Calculated properties

At the r2SCAN level, Cu3AuAg6 (space group C2) (remark: doubtful: the cell and its end members may not have kept one structure) shows an energy of mixing from Au2Ag3 and Cu2Ag3 in the Immm structure of 6.903 meV/atom.